Computed values

tin arsenide (Sn3As4) (P-43m) by r²SCAN => formation energy -0.07 eV/atom
LiSnP (P3m1) by vdW-DF-C09 (remark: doubtful: the gap is so narrow that the bands may be crossed or inverted) => theoretical band gap 0.14 eV
Hg3ZnS3Te (R3m) by r²SCAN+D3(BJ)-ATM => mean atomic volume 26.1 Å3/atom
LaYOs2Ge2Si4 (Amm2) by r²SCAN (remark: without LO-TO splitting) => highest optical phonon frequency at Γ 453 cm-1
VPd2Pt intermetallic (P4/mmm), -2.4% (100) biaxial strain, out-of-plane dimension fixed by GGA-PBEsol => magnetic moment 0.29 μB per atom
Sc2OS2 (Cmc21) by HSE06+D3(BJ) => mean atomic volume 15.7 Å3/atom
Ge2Sn4Se5Te (P3m1) by TPSS => mean atomic volume 26.8 Å3/atom
molybdenum vanadium copper germanide (MoVCu2Ge4) (P4mm) by GGA-PBEsol => D(E) averaged from about 0.2 eV below to about 0.2 eV above EF 0.457 states/eV per atom, GH 72.54 GPa, Young's modulus (Voigt–Reuss–Hill average) 188.7 GPa, elastic constant C11 233.5 GPa, elastic constant C12 142.3 GPa, elastic constant C13 116.0 GPa